The recoil ejection of HfF from the surface of F-modified a-HfO<sub>2</sub> (O → 2 F, 0.8 per nm²), initially bare (20.49 eV recoil along the outward surface normal applied to HfF as a unit, bridging ligands included, 5 Hf-O and 1 F-Hf surface bonds, Hf 1.08 Å beneath the topmost atom, 1.19 nm² supercell, T = 0 K, single MD trajectory, fragment taken as the kicked atoms with any ligands carried along, less any that detached) was studied in r²SCAN molecular dynamics (remark: a learned potential made the glass), where its force pulling the departing fragment back (at 13.28 fs) equals 5.97 eV/Å, its force pulling the departing fragment back (at 24.21 fs) equals 5.04 eV/Å, its force pulling the departing fragment back (at 37.84 fs) equals 4.47 eV/Å, its force pulling the departing fragment back (at 51.91 fs) equals 3.59 eV/Å, its force pulling the departing fragment back (at 67.86 fs) equals 4.29 eV/Å and its force pulling the departing fragment back (at 85.69 fs) equals 6.56 eV/Å.